## an isolated pair of neutral He and Si atoms, lowest electronic state found, relative to the separate atoms
scalar-relativistic CCSD(T) results
remark: not checked against measurements
interatomic potential energy U(r) at r = 2 Å: 0.280 eV
interatomic potential energy U(r) at r = 2.2 Å: 0.140 eV
interatomic potential energy U(r) at r = 2.4 Å: 0.063 eV
interatomic potential energy U(r) at r = 2.6 Å: 0.023 eV

## fluorite-type LaH2 (Fm-3m)
r2SCAN meta-GGA results
lattice constant a: 5.668 Å
expt.: a = 5.66 Å (fcc, approximate value, X-ray diffraction)

## the reaction CH2CH* → C2H2* + H* on Sc/Si-terminated ScSi(010) (axes c < a < b)
harmonic transition-state theory on optB88-vdW//rev-vdW-DF2 results
remark: the same calculation in rev-vdW-DF2 missed its lab check on barriers; the program warned about an electronic state
log10 of the backward rate constant in site⁻¹ s⁻¹ at 300 °C and unit coverages: 3.8

## CH2 on amorphous HfO2 with 6.7 OH/nm², 0.84 intact molecules per nm²
r2SCAN+rVV10 results
remark: one small patch, and a learned potential made the glass; at best metastable, as a reacted form is lower in r2SCAN+rVV10; a bond of the surface opens
adsorption-induced deformation energy of the surface: 1.73 eV
distortion energy of the adsorbate, E_dist,ads: 0.38 eV
E_int between the deformed adsorbate and surface: -4.54 eV
nonlocal correlation contribution to the adsorption energy (dispersion): -0.17 eV
ΔZPVE upon adsorption: 0.26 eV
highest harmonic wavenumber of the adsorbate: 3011 cm⁻¹

## bare TiN(100), C atom (bonded to 3 H and C; one of 2 alike) of intact adsorbed 3-hexyne, coverage 0.86 per nm²
r2SCAN+rVV10 results
remark: a bond of the surface opens
shortest C–H bond: 1.09 Å
largest bond length d(C–H): 1.10 Å
d(C–C): 1.53 Å
vertical offset Δz from the highest non-H atom of the pre-adsorption surface: 3.4 Å

## an O vacancy in amorphous In-Ga oxide (In:Ga = 1:5), 180-atom sample no. 4
DD-PBE0 + transition-state theory with r2SCAN prefactors results
remark: a learned potential made the glass; not checked against measurements; corrected for the glass's own relaxation
log D (base 10, D in cm²/s) for the +2 charge state at 100 °C: -18.1
log D (base 10, D in cm²/s) for the +2 charge state at 200 °C: -14.5
log D (base 10, D in cm²/s) for the +2 charge state at 300 °C: -12.1
log D (base 10, D in cm²/s) for the +2 charge state at 400 °C: -10.4

## gaseous CrOBr2, name: dibromooxochromium
ωB97M-V//ωB97X-D3(BJ) results
anion relaxation energy (E_relaxed − E_neutral geometry): -0.42 eV

## gaseous AlF, name: aluminium monofluoride
ωB97X-D3(BJ) results
ZPE correction: 0.049 eV
vibrational wavenumber in the harmonic approximation: 785 cm⁻¹

## isolated neutral Kr–Tl diatomic system, lowest electronic state found, classical scattering, repulsive part of the potential, vs. center-of-mass energy
scalar-relativistic ωB97M-V results
remark: not checked against measurements
momentum transfer cross-section σ_mt at a collision energy of 100 eV: 5.49 Å²
momentum transfer cross-section σ_mt at a collision energy of 300 eV: 3.46 Å²
momentum transfer cross-section σ_mt at a collision energy of 1000 eV: 1.97 Å²
momentum transfer cross-section σ_mt at a collision energy of 3000 eV: 1.07 Å²

## Zr5Sn3S (P63/mcm), r2SCAN structure
HSE06 hybrid DFT results
average Fermi velocity: 4.46 ×10⁵ m/s

## the gas-phase reaction ZnMe(GeH3) → ZnMe + GeH3
a collision-limit estimate on CCSD(T)//PBE0-D3(BJ) results
remark: not checked against measurements
log10(k∞,max/s⁻¹) at 200 °C: -14.9
log10(k∞,max/s⁻¹) at 300 °C: -9.2
log10(k∞,max/s⁻¹) at 400 °C: -5.3

## thermal ALD of Ir on Ir(111) from Ir(CH2CHCHCH2)Cp, then NH3, then H2, doses: 10 Pa for 2 s then 100 Pa for 10 s then 100 Pa for 10 s, with 5 s purges
a mean-field microkinetic model on RPBE//rev-vdW-DF2 (worse than guessing on published processes) results
remark: this model missed its lab check; the model has no sink for the precursor's carbon, so any that stays limits growth; no growth of Ir; that may be false, as this functional puts deposition too far uphill
net number of Ir atoms deposited per unit area per cycle at 100 °C: 0.00 atoms/nm²
net number of Ir atoms deposited per unit area per cycle at 200 °C: 0.00 atoms/nm²
net number of Ir atoms deposited per unit area per cycle at 300 °C: 0.00 atoms/nm²
net number of Ir atoms deposited per unit area per cycle at 400 °C: 0.00 atoms/nm²

## MoO(acac)2(OH) adsorbed on Mo(110), acac: acetylacetonate
optB88-vdW//rev-vdW-DF2 results
remark: the same calculation in rev-vdW-DF2 missed its lab check; some starts fell apart, so it may be short-lived
formation energy relative to Mo(s), CH4(g), H2O(g) and H2(g): 3.45 eV

## the gas-phase reaction Mo(NEt2)4 → MoH(NEt2)3 + EtN=CHMe
ωB97M-V//PBE0-D3(BJ) results
remark: not checked against measurements; a ground state's spin is unsure
molar enthalpy of reaction, Δ_rH_m, at 298 K: 149.2 kJ/mol
ΔG (298 K, 1 bar): 78 kJ/mol
ΔG (500 K, 1 bar): 27 kJ/mol
ΔG (700 K, 1 bar): -24 kJ/mol

## hafnon (HfSiO4), Si_Hf, charge 0, Cs symmetry, local vibrational mode: the 3rd highest of 4, mostly of atoms other than the defect's Si, in a phonon gap
r2SCAN meta-GGA results
remark: the structure may be metastable in r2SCAN
highest single-atom kinetic energy fraction of the mode among 3 O neighbors at 1.79 Å from the defect Si atom: 0.30
kinetic energy distribution (KED) fraction for the 2nd most contributing of 3 O atoms located 1.79 Å from the defect Si: 0.14
proportion of the vibrational mode's kinetic energy carried by an O neighbour 1.79 Å away from the Si of the defect (3rd greatest share of 3 such neighbours): 0.13
mode kinetic energy fraction on the larger contributor of 2 nearby Si atoms: 0.13
fraction of the mode's kinetic energy on a nearby Si atom (smaller contribution of 2 such atoms): 0.06
squared amplitude of the normalised mass-weighted eigenvector on one O atom at a distance of 1.74 Å from the defect Si: 0.03

## bare (0001) face of cobalt, reaction Ru(tmm)(CO)3 → Ru(tmm)(CO)2* + CO* (Ru(tmm)(CO)3 = tricarbonyl(trimethylenemethane)ruthenium) at a full inhibitor layer of 3-hexyne (bound by hexyne → C6H9* + ½ H2; 3.4 per nm²), surface cell area 1.47 nm²
rev-vdW-DF2//r2SCAN+rVV10 results
remark: not checked against measurements; the top may be a constrained point on the way into the layer
ΔE‡ relative to the separated reactants: 2.17 eV
inhibitor-induced shift in transition-state energy (inhibited minus uninhibited surface, each at its best site): 4.57 eV